First-principles data

The reaction SiMe(NMe2)3 → C7H20N3Si* + H* (by C-H scission, with the H going to the surface's N; SiMe(NMe2)3 = tris(dimethylamino)(methyl)silane) on clean TiN(100) (surface cell area 1.16 nm²) was studied in r2SCAN+rVV10 (remark: not checked against measurements), where its energy of the adsorbed products relative to the separated reactants equals -0.41 eV.

The reaction Hf(NEtMe)4 → C12H31HfN4* + H* (by C-H scission; Hf(NEtMe)4 = tetrakis(ethylmethylamido)hafnium) at a full inhibitor layer of acetylacetone (enol) (bound by Hacac → C5H7O2* + ½ H2; 2.7 per nm²), less one molecule per cell, on clean (111) surface of copper (surface cell area 1.48 nm²) was studied in optB88-vdW//r2SCAN+rVV10 (remark: not checked against measurements; a product has no bond to the surface, and might desorb; the inhibitors move aside, over an unknown barrier), where its energy of the adsorbed products relative to the separated reactants equals -0.38 eV.

the reaction NH2NH* → NH2N* + H* on Mo(111) was studied in rev-vdW-DF2 (remark: not checked against measurements), where its ΔE_rxn (species adsorbed separately) equals -0.33 eV.

the reaction AlI* + H* → Al* + HI* on Al/Co-terminated CoAl(110) was studied in r2SCAN+rVV10//rev-vdW-DF2 (remark: this method puts whole depositions too far uphill; the slab's lower magnetic state isn't used), where its ΔE_rxn (species adsorbed separately) equals 2.30 eV.

Within r2SCAN+rVV10//rev-vdW-DF2, the reaction NH* → H* + N* on N-terminated ε-TaN(10-11) (remark: not checked against measurements) is found to have a ΔE_rxn (species adsorbed separately) of -0.03 eV.

Within HSE06-D3(BJ)//r2SCAN+rVV10, the reaction PH2(tBu) → C4H10P* + H* (by P-H scission, with the H going to the surface's O, opening one of the surface's Si-O bonds; PH2(tBu) = (tert-butyl)phosphine) on SiO2 (amorphous, dried, strained exposed Si, 1.4 free OH/nm²) (surface cell area 1.45 nm²) (remark: not checked against measurements; one patch of a glass that a learned potential made; the slab has a lower form) is found to have an energy of the adsorbed products relative to the separated reactants of -1.55 eV.

cyclo[CH2CHCHCHCHCHCHCH]* → cyclo[CCH2CHCHCHCHCHCH]* + H* on Si-terminated PtSi(011) (b < a < c) was studied in r2SCAN+rVV10//rev-vdW-DF2 (remark: not checked against measurements), where its ΔE_rxn (species adsorbed separately) equals -0.38 eV.

The reaction 2 Bi (top layer) → Bi2(g) + a dimer vacancy (desorption of a group V dimer) at the two atoms of one dimer (bare Bi and bare Bi) on clean Ge(001)-2×1, with its top layer of Bi (2.56 nm² cell) was studied in rev-vdW-DF2//r2SCAN+rVV10 (remark: not checked against measurements; for the first to leave a perfect terrace; its electronic state is in doubt), where its net reaction energy to the desorbed, separated products equals 3.47 eV.

Within RPBE//rev-vdW-DF2, AlHF2* → AlHF* + F* on the Al-terminated Al3Ti(110) surface (remark: this method puts whole depositions too far uphill) is found to have a ΔE_rxn (species adsorbed separately) of 0.46 eV.

Within optB88-vdW//r2SCAN+rVV10, the reaction [C2H3O2]* + MoCl5 → Cl* + [C2H3O2]MoCl4* at a full inhibitor layer of acetic acid (bound by AcOH → C2H3O2* + ½ H2; 7.2 per nm²) on clean (111) surface of platinum (surface cell area 1.67 nm²) (remark: not checked against measurements; a product has no bond to the surface, and might desorb) is found to have an energy of the adsorbed products relative to the separated reactants of -1.35 eV.

The reaction Si-C + H2O → Si-OH + H-C of one molecule with one Si-C bond in hydrogenated amorphous silicon carbide (SiC:H) with 42% H (modelled as Si40C44H60) (at one 1.9 Å bond picked as typical, with the attacked Si bonded to 4 C, and the leaving C to 2 H and 2 Si at angles of 106°, 108° and 109° to the bond) was studied in PBE0-D3(BJ) on r2SCAN+rVV10 geometries (remark: the same calculation in r2SCAN+rVV10 missed its lab check on reaction energies; the glass is a bond-switching model), where its ΔE_rxn (vs. free molecule + empty glass, negative = favourable) equals 0.93 eV.

Within optB88-vdW//rev-vdW-DF2, the surface reaction CH3C(CH)C(CH2)CH2* + O* ⟶ CH3C(C)C(CH2)CH2* + OH* on the Ru(10-15) slab (remark: not checked against measurements) is found to have a ΔE_rxn (species adsorbed separately) of -0.23 eV.

Within optB88-vdW//r2SCAN+rVV10, the reaction O-H* + GaMe3 → O-GaMe2* + CH4 (GaMe3 = trimethylgallium) at a full inhibitor layer of aniline (bound by aniline + OH* → C6H6N* + H2O; 4.5 per nm²), less one molecule per cell, on amorphous Al2O3 with 7.2 OH per nm² (1.11 nm² cell) (remark: not checked against measurements; one patch of a glass that a learned potential made; the slab has a lower form) is found to have an energy of the adsorbed products relative to the separated reactants of -1.19 eV and a reaction energy from the separated reactants to the separated products of -0.94 eV.

Within r2SCAN+rVV10//rev-vdW-DF2, the reaction Si2H6* + I* → SiH3SiH2* + HI* on Si-terminated NbSi2(10-12) (remark: not checked against measurements) is found to have a ΔE_rxn (species adsorbed separately) of 0.75 eV.

Within r2SCAN+rVV10, the reaction MoCl5 → MoCl4* + Cl* (opening one of the surface's Si-Si bonds) on dimerized Si(100)-(2×1) surface saturated with one H atom per dimer atom (surface cell area 1.18 nm²) (remark: not checked against measurements) is found to have an energy of the adsorbed products relative to the separated reactants of -0.68 eV.

dissociation of cyclic CH(SiH2)CHCHCHCH* into (Cp)* + SiH2* on Si-terminated TaSi2(10-12) was studied in optB88-vdW//rev-vdW-DF2 (remark: not checked against measurements), where its ΔE_rxn (species adsorbed separately) equals 0.44 eV.